Calculated properties

compound	theory	remark	length of the longest Mo-C bond within the adsorbed species [angstrom]
MoH2Cp2 adsorbed on Mo(111)	rev-vdW-DF2	an adsorbate's ring lies on the surface, and has nearly left its metal; some starts fell apart, so it may be short-lived	2.62